First-principles data

crystal; space group; method; result
N2SrZn2; P-3m1; G0W0@r2SCAN; calculated minimum direct gap minus fundamental gap from G0W0, excluding exciton binding 0.00 eV
ordered AlAs0.5P0.5; I-42d; HSE06 with spin-orbit coupling; "difference between the direct and fundamental band gaps (HSE06+SOC) 0.00 eV; Eg(HSE06) − Eg(HSE06+SOC) 0.06 eV"